Simulation summary

According to DFT (r2SCAN), the (11-20) surface of ScSe [P-6m2] (9.0 Å film) has a surface formation energy of 0.80 J/m2.
According to vdW-DF-cx, a (100) slab of In$_{2}$Ga$_{2}$S$_{3}$Se$_{3}$ [#5] (film 19.0 angstroms in thickness) (remark: doubtful: it includes the strain energy of another functional's geometry) has a surface formation energy of 0.47 J/m2.
At the PET-MAD-S 1.6 (machine-learned potential) level, a (11$\bar{2}$0) slab of YZr$_{2}$N$_{3}$ [#164] (film 9.8 angstroms in thickness) shows a surface formation energy of 2.64 J/m2.
At the HISS level, the (001) surface of Zr6N2O [Pnnm] (19.5 Å film) (remark: doubtful: it includes the strain energy of another functional's geometry) shows a surface formation energy of 2.34 J/m2.
According to r2SCAN+rVV10, a (100) slab of Co$_{2}$Cu$_{5}$ [#12] (film 8.2 angstroms in thickness) has a surface formation energy of 2.28 J/m2.
According to DFT (r2SCAN), a (010) slab of Ca$_{3}$Pd [#62] (film 9.6 angstroms in thickness) has a surface formation energy of 0.54 J/m2.
According to DFT-PBEsol, a (11$\bar{2}$0) slab of SrGa$_{5}$ [#191] (film 6.8 angstroms in thickness) has a surface formation energy of 0.66 J/m2.
At the hybrid DFT (HSE06) level, a (101) slab of Cr$_{3}$B$_{2}$ [#127] (film 7.6 angstroms in thickness) (remark: doubtful: it includes the strain energy of another functional's geometry) shows a surface formation energy of 4.04 J/m2.
At the DFT-PBEsol level, a (100) slab of Sr$_{2}$Sc$_{2}$Bi$_{2}$S [#139] (film 4.9 angstroms in thickness) shows a surface formation energy of 0.67 J/m2.
According to WC, a (110) slab of ScZrZn$_{2}$ [#225] (film 11.6 angstroms in thickness) (remark: doubtful: it includes the strain energy of another functional's geometry) has a surface formation energy of 1.58 J/m2.
According to DFT-PBEsol, a (100) slab of HfTaC$_{2}$ [#129] (film 8.0 angstroms in thickness) has a surface formation energy of 3.65 J/m2.
According to PET-MAD-S 1.6+D3(BJ) (machine-learned potential), the (11-20) surface of K2PbSnAs2 [P3m1] (4.2 Å film) has a surface formation energy of 0.49 J/m2.
According to hybrid DFT (HSE06), a (10$\bar{1}$0) slab of Rh$_{2}$Au$_{3}$Zn$_{4}$ [#164] (film 11.1 angstroms in thickness) (remark: doubtful: it includes the strain energy of another functional's geometry) has a surface formation energy of 1.53 J/m2.
According to MEAM (force field), the (010) surface of Cr4Ni [Fmmm] (5.8 Å film) has a surface formation energy of 2.15 J/m2.
According to MEAM (force field), a (11$\bar{2}$0) slab of Co$_{3}$Cu$_{5}$ [#166] (film 6.2 angstroms in thickness) has a surface formation energy of 1.62 J/m2.
According to DFT (r2SCAN), a (010) slab of Al$_{3}$As$_{2}$Sb [#31] (film 12.4 angstroms in thickness) has a surface formation energy of 0.66 J/m2.
At the BEEF-vdW level, the (100) surface of Ni7GaAs2 [I4/mmm] (7.2 Å film) (remark: doubtful: it includes the strain energy of another functional's geometry) shows a surface formation energy of 1.36 J/m2.
According to DFT-PBEsol, a (110) slab of Ta$_{5}$Pd [#123] (film 7.0 angstroms in thickness) has a surface formation energy of 2.62 J/m2.
According to DFT-PBEsol, a (110) slab of RhAsS [#198] (film 4.1 angstroms in thickness) has a surface formation energy of 1.61 J/m2.
According to DFT (LDA), a (110) slab of CaSiN$_{2}$ (calcium silicon nitride) [#122] (film 7.4 angstroms in thickness) (remark: doubtful: it includes the strain energy of another functional's geometry) has a surface formation energy of 1.87 J/m2.
At the WC level, a (11$\bar{2}$0) slab of Ge$_{2}$Te$_{3}$ [#166] (film 8.1 angstroms in thickness) (remark: doubtful: it includes the strain energy of another functional's geometry) shows a surface formation energy of 0.35 J/m2.
According to HISS, a (100) slab of LaRuFeP$_{2}$ [#119] (film 9.8 angstroms in thickness) (remark: doubtful: it includes the strain energy of another functional's geometry) has a surface formation energy of 1.88 J/m2.
At the DFT (r2SCAN) level, the (001) surface of KTlCdSnTe4 [I222] (12.7 Å film) shows a surface formation energy of 0.18 J/m2.
At the DFT-PBEsol level, the (11-20) surface of In3AlO6 [P-6m2] (6.8 Å film) shows a surface formation energy of 1.04 J/m2.